Within r2SCAN, a rhombohedral B2 La1 Lu1 O6(10-17) slab (No. 148) is found to have a surface energy of 1.0 J/m2.
monoclinic Ag2 Ge1 Te3 (No. 9) was studied in r2SCAN+rVV10, where its incompressibility equals 32 GPa.